## second intermediate in the aqueous cleavage of the Si-Si bond of Si(SiH3)(OH)2-SiH3 (a cluster model of silicon) by HF, 6 further explicit waters, etchant at 1 mol/L, associative path; at this point: with the bond broken and a new group on the center
ωB97M-V/SMD//B3LYP-D4 results
IAO partial charge of the central Si: 1.58 e
IAO-derived partial atomic charge on the Si being displaced: -0.22 e
Wiberg bond index of the newly formed Si–F bond: 0.61

## HfZrO4 [Pc], La on Zr's site next to interstitial H, polar orthorhombic phase, Hf and Zr in alternate (001) planes, charge -2, atom: Hf with 7 O at 2.01 to 2.26 Å and 1 H at 2.04 Å, 2.0 Å from the defect
r2SCAN ΔSCF results
remark: such values missed their lab check, which had only other elements; the frozen core may make Hf's shifts 10 to 20% too large
Hf 4f core-level shift relative to the perfect crystal: -0.54 eV
Hf 4f initial-state CLS vs. defect-free bulk: -0.42 eV
ΔEB(Hf 4f) due to final-state effects (vs. the pristine host): -0.12 eV

## hexagonal La2O3, Si–H complex (Si_La–H_i), charge +1, spin 1/2, about C1 symmetry, nucleus: La with 7 O at 2.34 to 2.80 Å, 3.85 Å from the atom with the most spin
r2SCAN on HSE06 geometries results
remark: this charge is never the stable one; probably depends on the cell's size
integrated spin magnetization in the atom's Voronoi volume: 0.007 electrons

## wurtzite GaN with Li on 4.17% of the cation sites and Hf on 8.33% of the cation sites, stress-free, one quasi-random Ga42Hf4Li2N48 cell, lowest unconstrained path found for polarization reversal in 48 formula units
LDA results
remark: not checked against measurements
polarization switching barrier: 96.2 meV per formula unit

## cation-anion co-doped m-Hf0.5Zr0.5O2 (P21/c), Y on 3.12% of cation sites, H on 1.56% of anion sites, zero external stress, random alloy modelled by one Zr16Hf15YO63H SQS
r2SCAN+rVV10 results
mean qB(Y): 2.21 e

## baddeleyite (ZrO2), Ca dopant on a Zr site, charge -1, spin 1/2, about C1 symmetry, nucleus: O with 3 Zr at 2.04 to 2.18 Å, 2.75 Å from the atom with the most spin
HSE06 results
remark: this charge is never the stable one
¹⁷O isotropic hyperfine coupling constant: -9.22 MHz
¹⁷O dipolar hyperfine coupling T (A∥ = a_iso + 2T): -9.08 MHz
¹⁷O quadrupolar coupling constant CQ: -1.19 MHz
quadrupolar asymmetry parameter ηQ: 0.47
integrated spin magnetization in the atom's Voronoi volume: 0.051 electrons
s-orbital spin population in the atom's PAW sphere: 0.002 electrons

## rock salt GaN with Be on 8.33% of the cation sites and Sn on 8.33% of the cation sites, stress-free, one quasi-random Ga40Be4Sn4N48 cell
r2SCAN+rVV10 results
volume per cation: 19.15 Å^3

## conversion of adsorbed Rh(acac)(CO)2 into Rh(CH3C(O)CHC(CH2)O)(CO)2* and H* on Rh(111) pre-covered with 7.6 CO species nm⁻², 1.57 nm² cell, acac: acetylacetonate
optB88-vdW//rev-vdW-DF2 results
remark: the same calculation in rev-vdW-DF2 missed its lab check on clean surfaces' barriers; the barrier may be far too high, as the path may not begin at the reactant's lowest pose
activation barrier relative to the adsorbed reactant: 1.10 eV
TS energy vs. gas-phase reactant: -1.44 eV
ΔETS relative to the clean surface (gas-phase reference for both): 1.40 eV

## Ti(CH3)Cl3 adsorbed on Si-terminated C54-TiSi2(111) precovered with 17.6 H per nm², 1.36 nm² cell
r2SCAN+rVV10//rev-vdW-DF2 results
remark: the layer has a lower arrangement that the search missed; the search may have missed a lower arrangement of the layer; may include a further rebuilding of the surface; a rough estimate, and no saddle; the path's top lies elsewhere
energy required to push the molecule through the adsorbed layer, relative to the gas: 0.11 eV

## In-Ga-O in the amorphous phase (In:Ga at. ratio 2:1), Ga atom (with a share of the trapped electrons; neighbours O at 1.90, 1.91, 2.07 and 2.12 Å; nearest metal Ga at 2.60 Å; 1.85 Å from the defect) at an O vacancy holding one H (charge -1; as H on metal; the missing O was bonded to 1 In and 2 Ga; nearest metals Ga at 1.8 Å, Ga at 2.0 Å, In at 2.4 Å, Ga at 2.8 Å and In at 3.1 Å)
HSE06 on r2SCAN geometries results
remark: such values missed their lab check; a learned potential made the glass; it may ionize in a larger cell; metals trap two of the electrons, and in HSE06 such forms are almost never as stable as charge +1
⁷¹Ga quadrupolar coupling constant C_Q: -22.1 MHz
ηQ: 0.38

## Hf [P6_3/mmc], migration of the B interstitial, direction of minimum diffusion coefficient: [001]
r2SCAN+rVV10 + harmonic transition-state theory on rescaled r2SCAN geometries and vibrations results
remark: the same calculation in r2SCAN missed its lab check on diffusivities
base-10 logarithm of the diffusivity D (m²/s) at 100 °C: -35.3
base-10 logarithm of the diffusivity D (m²/s) at 400 °C: -22.1
base-10 logarithm of the diffusivity D (m²/s) at 800 °C: -16.0
apparent activation energy of the diffusion coefficient at 400 °C: 2.19 eV
log₁₀ of the diffusivity prefactor in m²/s at 400 °C: -5.7

## monoclinic HfO2 [P2_1/c], Si–H complex (Si_Hf–H_i), net spin moment: 0 μB for charge +1, 1 μB for charge 0
HSE06 results
remark: one charge is never the lowest (negative U); such energies were too low in their lab check
vertical electron photoionization energy of the defect in charge state 0: 4.12 eV

## amorphous multicomponent oxide with In, Ga and Zn cations in a mole ratio of 2:1:2, O atom (neighbours Ga at 1.81 Å (which has 4 O), Zn at 2.01 Å (3 O), In at 2.43 Å (6 O), In at 2.51 Å (6 O); 3.15 Å from the defect) at an O vacancy (charge 0; the missing O was bonded to 3 In and 1 Zn; nearest metals In at 1.7 Å, Zn at 1.8 Å, In at 2.1 Å, In at 2.6 Å and Zn at 3.5 Å), broadening of 1 eV, energy axis shifted so the ZnO peak matches experiment
LAK with a full core hole on r2SCAN geometries results
remark: such values missed their lab check; a learned potential made the glass
O K-edge absorption onset at a cross section of 0.25 Mb: 531.78 eV
center of gravity of the O K-edge absorption from 528 to 548 eV: 538.20 eV
O K-edge XAS peak position (1st of 2 peaks): 533.4 eV
O K-edge absorption peak energy (2nd of 2 peaks): 539.0 eV

## amorphous phase of Si4O5N2, reaction Si-O + HCl → Si-Cl + H-O of one molecule with one Si-O bond, attack on Si bonded to 3 O and 1 N, cleaving one typical 1.64 Å bond to O that bridges 2 Si at 117°
PBE0-D3(BJ) on r2SCAN+rVV10 geometries results
remark: not checked against measurements; a learned potential made the glass
energy of the pre-reaction complex relative to the gas-phase molecule and the bare glass: 0.87 eV

## Ga-Zn-O in the amorphous phase (Ga:Zn at. ratio 1:2), Zn atom (with a share of the trapped electrons; neighbours O at 1.88 and 1.99 Å; nearest metal Zn at 2.40 Å; 1.77 Å from the defect) at an O vacancy holding one H (charge -1; as H on metal; the missing O was bonded to 1 Ga and 3 Zn; nearest metals Zn at 1.8 Å, Zn at 1.9 Å, Zn at 1.9 Å, Ga at 2.3 Å and Zn at 3.2 Å)
HSE06 ΔSCF on r2SCAN geometries results
remark: not checked against measurements; a learned potential made the glass; metals trap two of the electrons, and in HSE06 such forms are almost never as stable as charge +1; without the cell's charged background, about 0.2 eV higher per unit of positive charge
Zn 2p binding energy relative to the average for zinc in the defect-free film: -0.10 eV

## Mg at the (114)[1-10] Σ9 STGB of fcc Ir, on Ir sites, solute coverage 3.19 atoms/nm²
r2SCAN results
remark: a lower structure may exist
shortest magnesium-magnesium distance: 2.72 Å
closest Mg-Ir approach: 2.77 Å
net atomic charge of the Mg solute from Bader analysis: 1.63 e
additional expansion perpendicular to the boundary plane vs. the clean boundary: -0.04 Å